## Rb2KFeF5 [Pmm2]
r2SCAN+U results
mass density: 3.66 g/cm³
energy above the lowest-energy combination of other phases: 24 meV/atom

## Ca2Sn2P3 [R-3m, No. 166]
r²SCAN results
calculated band gap: 0.00 eV

## CaFeO3 [R-3c]
r²SCAN results
net magnetic moment μ: 0.77 μB per atom

## SrLaFe2O6 [R-3, No. 148]
r2SCAN+U results
mass density: 6.12 g/cm³
energy above the lowest-energy combination of other phases: -2 meV/atom
D(E_F): 0.02 per eV per atom

## RhSn4 [Pmmn, No. 59]
GGA-PBE results
net magnetic moment μ: 0.00 μB per atom

## Li2NiGeO4 [Pmn21]
r2SCAN+U results
calculated band gap: 3.29 eV

## CrOs [P-3m1, No. 164], without spin polarization
GGA-PBE results
atomic volume: 13.3 A^3/atom

## CsEuCl3 [Pm-3m]
r²SCAN results
formation energy per atom: -2.57 eV per atom

## titanium dioxide [P-3m1, No. 164]
r²SCAN results
mass density: 4.24 g/cm³
energy above the lowest-energy combination of other phases: 118 meV/atom
cohesive energy (E_coh): 6.66 eV per atom
experimental value: TiO2 (rutile, P42/mnm): density = 4260 kg/m³ (298 K), cohesive energy = 6.5805 eV per atom (0 K)

## brownmillerite-type Sr2MnGaO5
GGA-PBE results
formation energy per atom: -2.30 eV per atom

## Na2PdH6 [P42/mnm]
HSE results
calculated direct gap E_g^dir: 4.66 eV

## W2MoO9 [Cmm2]
r²SCAN results
formation energy per atom: -2.21 eV per atom